Simulation summary

We ran DFT-r2SCAN on Zn-vacancy-assisted migration of Zn-site In in zincblende ZnS (F4̄3m) (path: the lowest for long-range travel, charge -1) (remark: a rival form or path lies close; not checked against measurements) and found that its ΔVm (> 0 if the migration barrier rises under compression) is 2.7 Å3, its minimum ∂Em/∂ε_biax over orientations, (001) plane, tensile strain positive is -41 meV/%, its maximum ∂Em/∂ε_biax over orientations, (001) plane, tensile strain positive is 50 meV/%, its smallest signed change in migration barrier per unit tensile strain over all orientations, uniaxial stress along [110] is -22 meV/% and its max. dE_m/dε over orientations (uniaxial stress ∥ [110], tensile ε > 0) is 46 meV/%.
When Pdᵢ migration in rutile GeO₂ (path: the lowest for long-range travel along one line, charge 0) is calculated with DFT-HSE06 (remark: a rival form or path lies close; not checked against measurements), the ΔVm (> 0 if the migration barrier rises under compression) is 1.6 Å3, the dE_m/dε for in-plane biaxial strain, (001) plane (ε > 0 in tension) is -127 meV/%, the smallest signed change in migration barrier per unit tensile strain over all orientations, uniaxial stress along [100] is -49 meV/% and the max. dE_m/dε over orientations (uniaxial stress ∥ [100], tensile ε > 0) is -21 meV/%.
When Se migration by the vacancy mechanism in zinc-blende GaAs (F-43m) (path: the lowest for long-range travel, on As's site, paired with a vacancy of As, charge -2) is calculated with DFT-r2SCAN (remark: a rival form or path lies close; this method missed its lab check), the ΔVm (> 0 if the migration barrier rises under compression) is -9.7 Å3, the minimum ∂Em/∂ε_biax over orientations, (001) plane, tensile strain positive is -41 meV/%, the maximum ∂Em/∂ε_biax over orientations, (001) plane, tensile strain positive is 129 meV/%, the smallest signed change in migration barrier per unit tensile strain over all orientations, uniaxial stress along [110] is -104 meV/% and the max. dE_m/dε over orientations (uniaxial stress ∥ [110], tensile ε > 0) is 156 meV/%.